We ran r2SCAN+SOC on CrNi2Ag (P4/mmm) (at 2.5 GPa) and found that its electronic DOS in a window of about ±0.2 eV centered on the Fermi energy is 0.836 states/eV per atom and its avg. Fermi velocity vF is 3.381 10⁵ m/s.